r²SCAN predicts that Nb2Si (Pnma) has a ΔHf of -0.65 eV per atom.

r2SCAN+rVV10 gives Sn(OH)Br (C2/m) a net spin moment of 0.00 Bohr magnetons per atom.